Computed values

alpha-Al2O3, Co incorporated on the Al sublattice, lowest formation energy configuration for each q; DFT (r2SCAN) (remark: the supercell may bias an open shell's anisotropy; not checked against measurements); linear strain dependence of the formation energy under in-plane biaxial tension on (001), defect charge -1, Fermi level pinned at the valence band edge -237 meV/%; strain coefficient of the formation energy for uniaxial stress along [100], tension positive, charge state q = -1, EF = VBM -84 meV/%